DFT results

Calculations on the reaction O-BH2* + NH3 → O-BH(NH2)* + H2 (co-reactant's ligand exchange; following O-H* + BH3 → O-BH2* + H2; the grafted B is bonded to one O of the surface) on hydroxylated α-cristobalite SiO2(101) (single silanols, 4.9 OH/nm²) (1.63 nm² surface cell) with RPBE//r²SCAN+rVV10 (remark: r2SCAN+rVV10 missed its lab check on barriers) yield an Ea (from the adsorbed state) of 1.16 eV, a saddle-point energy relative to the reactant asymptote of 0.27 eV and a back-reaction barrier from the surface-bound products of 1.35 eV.